DFT results

* AlPdLi2 (No. 216), (001)-oriented single crystal, current in the (001) plane at 90° to [110], completely diffuse boundary scattering at the surfaces: r2SCAN + a Boltzmann size-effect model (remark: not checked against measurements; its bulk resistivity comes from a calculation that missed its lab check) square-wire resistivity at 295 K (5 nm wide) 23.8 μΩ cm, square-wire resistivity at 295 K (10 nm wide) 15.4 μΩ cm, square-wire resistivity at 295 K (20 nm wide) 11.2 μΩ cm
* Cu3Au-type Cu3Pt, (001)-oriented single crystal, current in the (001) plane at 90° to [100], completely diffuse boundary scattering at the surfaces: r2SCAN + a Boltzmann size-effect model (remark: not checked against measurements; its bulk resistivity comes from a calculation that missed its lab check) square-wire resistivity at 295 K (5 nm wide) 17.1 μΩ cm, square-wire resistivity at 295 K (10 nm wide) 10.4 μΩ cm, square-wire resistivity at 295 K (20 nm wide) 6.83 μΩ cm
* Be2Re (No. 194), (10-11)-oriented single crystal, current in the (10-11) plane at 90° to [-12-10], completely diffuse boundary scattering at the surfaces: r2SCAN + a Boltzmann size-effect model (remark: not checked against measurements; its bulk resistivity comes from a calculation that missed its lab check) square-wire resistivity at 295 K (5 nm wide) 27.6 μΩ cm, square-wire resistivity at 295 K (10 nm wide) 20.1 μΩ cm, square-wire resistivity at 295 K (20 nm wide) 16.3 μΩ cm
* Nb2B3 (No. 63), monocrystalline with (101) top facet, current flow along [10-1], zero surface specularity: r2SCAN + a Boltzmann size-effect model (remark: not checked against measurements; its bulk resistivity comes from a calculation that missed its lab check) square-wire resistivity at 295 K (5 nm wide) 24.9 μΩ cm, square-wire resistivity at 295 K (10 nm wide) 17.6 μΩ cm, square-wire resistivity at 295 K (20 nm wide) 13.8 μΩ cm
* Au2Be (I4/mmm), (111) top surface, current along [1-10], single crystal with fully diffuse surfaces: r2SCAN + a Boltzmann size-effect model (remark: not checked against measurements; its bulk resistivity comes from a calculation that missed its lab check) square-wire resistivity at 295 K (5 nm wide) 25.6 μΩ cm, square-wire resistivity at 295 K (10 nm wide) 16.5 μΩ cm, square-wire resistivity at 295 K (20 nm wide) 12.0 μΩ cm
* Ni5Ga3 (Cmmm), (010) top surface, current along [001], single crystal with fully diffuse surfaces, with the a axis shorter than b: r2SCAN + a Boltzmann size-effect model (remark: not checked against measurements; its bulk resistivity comes from a calculation that missed its lab check) square-wire resistivity at 295 K (5 nm wide) 34.2 μΩ cm, square-wire resistivity at 295 K (10 nm wide) 23.8 μΩ cm, square-wire resistivity at 295 K (20 nm wide) 18.3 μΩ cm
* CaPt5 (P6/mmm), averaged over orientations, single crystal with fully diffuse surfaces: RPBE + a Boltzmann size-effect model (remark: not checked against measurements; its bulk resistivity comes from a calculation that missed its lab check) square-wire resistivity at 295 K (5 nm wide) 45.4 μΩ cm, square-wire resistivity at 295 K (10 nm wide) 32.2 μΩ cm, square-wire resistivity at 295 K (20 nm wide) 25.6 μΩ cm, square-wire resistivity at 295 K (50 nm wide) 21.9 μΩ cm
* CoW2B2 (No. 71), (001)-oriented single crystal, current in the (001) plane at 90° to [100], completely diffuse boundary scattering at the surfaces: r2SCAN + a Boltzmann size-effect model (remark: not checked against measurements; its bulk resistivity comes from a calculation that missed its lab check) square-wire resistivity at 295 K (5 nm wide) 27.1 μΩ cm, square-wire resistivity at 295 K (10 nm wide) 20.0 μΩ cm, square-wire resistivity at 295 K (20 nm wide) 16.5 μΩ cm
* CrB-type AlZr, (011)-oriented single crystal, current in the (011) plane at 90° to [100], completely diffuse boundary scattering at the surfaces: r2SCAN + a Boltzmann size-effect model (remark: not checked against measurements; its bulk resistivity comes from a calculation that missed its lab check) square-wire resistivity at 295 K (5 nm wide) 98.1 μΩ cm, square-wire resistivity at 295 K (10 nm wide) 72.5 μΩ cm, square-wire resistivity at 295 K (20 nm wide) 60.0 μΩ cm
* hcp Re, monocrystalline with (0001) top facet, current flow along [11-20], zero surface specularity: PBEsol + a Boltzmann size-effect model (remark: not checked against measurements; the lattice has imaginary phonons at 295 K in one or more functionals) square-wire resistivity at 295 K (5 nm wide) 29.4 μΩ cm, square-wire resistivity at 295 K (10 nm wide) 21.5 μΩ cm, square-wire resistivity at 295 K (20 nm wide) 17.6 μΩ cm
* LuOs2Si2 (I4/mmm), (101) top surface, current along [010], single crystal with fully diffuse surfaces: r2SCAN + a Boltzmann size-effect model (remark: not checked against measurements; its bulk resistivity comes from a calculation that missed its lab check) square-wire resistivity at 295 K (5 nm wide) 50.0 μΩ cm, square-wire resistivity at 295 K (10 nm wide) 35.4 μΩ cm, square-wire resistivity at 295 K (20 nm wide) 28.0 μΩ cm
* AlWB MAB phase, monocrystalline with (111) top facet, current flow along [10-1], zero surface specularity: r2SCAN + a Boltzmann size-effect model (remark: not checked against measurements; its bulk resistivity comes from a calculation that missed its lab check) square-wire resistivity at 295 K (5 nm wide) 42.8 μΩ cm, square-wire resistivity at 295 K (10 nm wide) 29.6 μΩ cm, square-wire resistivity at 295 K (20 nm wide) 22.7 μΩ cm
* Ga2RhLi (No. 225), (110)-oriented single crystal, current in the (110) plane at 90° to [1-10], completely diffuse boundary scattering at the surfaces: r2SCAN + a Boltzmann size-effect model (remark: not checked against measurements; its bulk resistivity comes from a calculation that missed its lab check) square-wire resistivity at 295 K (5 nm wide) 33.6 μΩ cm, square-wire resistivity at 295 K (10 nm wide) 24.7 μΩ cm, square-wire resistivity at 295 K (20 nm wide) 20.3 μΩ cm
* Cu2Mg (No. 227), (111)-oriented single crystal, current in the (111) plane at 90° to [10-1], completely diffuse boundary scattering at the surfaces: r2SCAN + a Boltzmann size-effect model (remark: not checked against measurements; its bulk resistivity comes from a calculation that missed its lab check) square-wire resistivity at 295 K (5 nm wide) 21.7 μΩ cm, square-wire resistivity at 295 K (10 nm wide) 13.0 μΩ cm, square-wire resistivity at 295 K (20 nm wide) 8.60 μΩ cm
* AuGa2 (Fm-3m), (001) top surface, current in that plane and perpendicular to [110], single crystal with fully diffuse surfaces: r2SCAN + a Boltzmann size-effect model (remark: not checked against measurements; its bulk resistivity comes from a calculation that missed its lab check) square-wire resistivity at 295 K (5 nm wide) 33.0 μΩ cm, square-wire resistivity at 295 K (10 nm wide) 21.2 μΩ cm, square-wire resistivity at 295 K (20 nm wide) 15.4 μΩ cm
* MoIr3 (P63/mmc), averaged over orientations, single crystal with fully diffuse surfaces: RPBE + a Boltzmann size-effect model (remark: not checked against measurements; its bulk resistivity comes from a calculation that missed its lab check) square-wire resistivity at 295 K (5 nm wide) 35.1 μΩ cm, square-wire resistivity at 295 K (10 nm wide) 25.2 μΩ cm, square-wire resistivity at 295 K (20 nm wide) 20.3 μΩ cm, square-wire resistivity at 295 K (50 nm wide) 17.4 μΩ cm
* SnNi3 (No. 59), (010) top surface, current along [100], single crystal, fully diffuse surfaces, setting with a < b: r2SCAN + a Boltzmann size-effect model (remark: not checked against measurements; its bulk resistivity comes from a calculation that missed its lab check) square-wire resistivity at 295 K (5 nm wide) 23.1 μΩ cm, square-wire resistivity at 295 K (10 nm wide) 14.9 μΩ cm, square-wire resistivity at 295 K (20 nm wide) 10.7 μΩ cm
* D022 TiAl3, D0_22 structure, (001) single crystal, in-plane transport perpendicular to [100], fully diffuse surface scattering (p = 0): r2SCAN + a Boltzmann size-effect model (remark: not checked against measurements; its bulk resistivity comes from a calculation that missed its lab check) square-wire resistivity at 295 K (5 nm wide) 41.0 μΩ cm, square-wire resistivity at 295 K (10 nm wide) 25.3 μΩ cm, square-wire resistivity at 295 K (20 nm wide) 17.0 μΩ cm
* Ru2Sc (No. 194), (0001)-oriented single crystal, current in the (0001) plane at 90° to [11-20], completely diffuse boundary scattering at the surfaces: r2SCAN + a Boltzmann size-effect model (remark: not checked against measurements; its bulk resistivity comes from a calculation that missed its lab check) square-wire resistivity at 295 K (5 nm wide) 101 μΩ cm, square-wire resistivity at 295 K (10 nm wide) 86.9 μΩ cm, square-wire resistivity at 295 K (20 nm wide) 80.3 μΩ cm
* CuAu-type InMg, (001)-oriented single crystal, current in the (001) plane at 90° to [100], completely diffuse boundary scattering at the surfaces: r2SCAN + a Boltzmann size-effect model (remark: not checked against measurements; its bulk resistivity comes from a calculation that missed its lab check) square-wire resistivity at 295 K (5 nm wide) 14.3 μΩ cm, square-wire resistivity at 295 K (10 nm wide) 9.61 μΩ cm, square-wire resistivity at 295 K (20 nm wide) 7.28 μΩ cm
* Ru2Si (No. 62), monocrystalline with (100) top facet, current flow along [010], zero surface specularity: r2SCAN + a Boltzmann size-effect model (remark: not checked against measurements; its bulk resistivity comes from a calculation that missed its lab check) square-wire resistivity at 295 K (5 nm wide) 40.1 μΩ cm, square-wire resistivity at 295 K (10 nm wide) 32.8 μΩ cm, square-wire resistivity at 295 K (20 nm wide) 29.2 μΩ cm
* Al3Cu2 (No. 164), (10-11)-oriented single crystal, current in the (10-11) plane at 90° to [-12-10], completely diffuse boundary scattering at the surfaces: r2SCAN + a Boltzmann size-effect model (remark: not checked against measurements; its bulk resistivity comes from a calculation that missed its lab check) square-wire resistivity at 295 K (5 nm wide) 34.6 μΩ cm, square-wire resistivity at 295 K (10 nm wide) 20.9 μΩ cm, square-wire resistivity at 295 K (20 nm wide) 13.9 μΩ cm
* FeB-type TiSi, orientation-averaged, single crystal, diffuse surface scattering (p = 0): PBEsol + a Boltzmann size-effect model (remark: not checked against measurements; its bulk resistivity comes from a calculation that missed its lab check) square-wire resistivity at 295 K (5 nm wide) 77.1 μΩ cm, square-wire resistivity at 295 K (10 nm wide) 48.1 μΩ cm, square-wire resistivity at 295 K (20 nm wide) 33.3 μΩ cm, square-wire resistivity at 295 K (50 nm wide) 24.5 μΩ cm
* LaPd (Cmcm), (110) top surface, current along [001], single crystal with fully diffuse surfaces: r2SCAN + a Boltzmann size-effect model (remark: not checked against measurements; its bulk resistivity comes from a calculation that missed its lab check) square-wire resistivity at 295 K (5 nm wide) 32.5 μΩ cm, square-wire resistivity at 295 K (10 nm wide) 24.6 μΩ cm, square-wire resistivity at 295 K (20 nm wide) 20.8 μΩ cm
* L1₂-ordered AgPt3, (111)-oriented single crystal, current in the (111) plane at 90° to [10-1], completely diffuse boundary scattering at the surfaces: r2SCAN + a Boltzmann size-effect model (remark: not checked against measurements; its bulk resistivity comes from a calculation that missed its lab check) square-wire resistivity at 295 K (5 nm wide) 24.8 μΩ cm, square-wire resistivity at 295 K (10 nm wide) 17.1 μΩ cm, square-wire resistivity at 295 K (20 nm wide) 13.0 μΩ cm
* B19 AuCd (Pmma), (110) top surface, current in that plane and perpendicular to [001], single crystal with fully diffuse surfaces: r2SCAN + a Boltzmann size-effect model (remark: not checked against measurements; its bulk resistivity comes from a calculation that missed its lab check) square-wire resistivity at 295 K (5 nm wide) 23.1 μΩ cm, square-wire resistivity at 295 K (10 nm wide) 15.2 μΩ cm, square-wire resistivity at 295 K (20 nm wide) 11.1 μΩ cm
* palladosilicide (Pd2Si), monocrystalline with (10-10) top facet, current flow along [0001], zero surface specularity: r2SCAN + a Boltzmann size-effect model (remark: not checked against measurements; its bulk resistivity comes from a calculation that missed its lab check; the phonons aren't converged) square-wire resistivity at 295 K (5 nm wide) 44.0 μΩ cm, square-wire resistivity at 295 K (10 nm wide) 31.2 μΩ cm, square-wire resistivity at 295 K (20 nm wide) 24.5 μΩ cm
* CrB-type CaSi (No. 63), (011)-oriented single crystal, current in the (011) plane at 90° to [100], completely diffuse boundary scattering at the surfaces: r2SCAN + a Boltzmann size-effect model (remark: not checked against measurements; its bulk resistivity comes from a calculation that missed its lab check) square-wire resistivity at 295 K (5 nm wide) 157 μΩ cm, square-wire resistivity at 295 K (10 nm wide) 109 μΩ cm, square-wire resistivity at 295 K (20 nm wide) 84.4 μΩ cm
* L12 Ag3Mg, monocrystalline with (001) top facet, current flow along [100], zero surface specularity: r2SCAN + a Boltzmann size-effect model (remark: not checked against measurements; its bulk resistivity comes from a calculation that missed its lab check) square-wire resistivity at 295 K (5 nm wide) 19.8 μΩ cm, square-wire resistivity at 295 K (10 nm wide) 11.3 μΩ cm, square-wire resistivity at 295 K (20 nm wide) 7.03 μΩ cm
* AuCd-type IrMo, (100)-oriented single crystal, current in the (100) plane at 90° to [010], completely diffuse boundary scattering at the surfaces: r2SCAN + a Boltzmann size-effect model (remark: not checked against measurements; its bulk resistivity comes from a calculation that missed its lab check; the phonons aren't converged) square-wire resistivity at 295 K (5 nm wide) 28.8 μΩ cm, square-wire resistivity at 295 K (10 nm wide) 19.6 μΩ cm, square-wire resistivity at 295 K (20 nm wide) 15.2 μΩ cm
* IrO2 (No. 136), (001)-oriented single crystal, current in the (001) plane at 90° to [100], completely diffuse boundary scattering at the surfaces: r2SCAN + a Boltzmann size-effect model (remark: not checked against measurements; its bulk resistivity comes from a calculation that missed its lab check) square-wire resistivity at 295 K (5 nm wide) 25.9 μΩ cm, square-wire resistivity at 295 K (10 nm wide) 16.8 μΩ cm, square-wire resistivity at 295 K (20 nm wide) 11.9 μΩ cm
* Os2LaSi2 (No. 139), (001)-oriented single crystal, current in the (001) plane at 90° to [100], completely diffuse boundary scattering at the surfaces: r2SCAN + a Boltzmann size-effect model (remark: not checked against measurements; its bulk resistivity comes from a calculation that missed its lab check) square-wire resistivity at 295 K (5 nm wide) 79.6 μΩ cm, square-wire resistivity at 295 K (10 nm wide) 52.6 μΩ cm, square-wire resistivity at 295 K (20 nm wide) 38.9 μΩ cm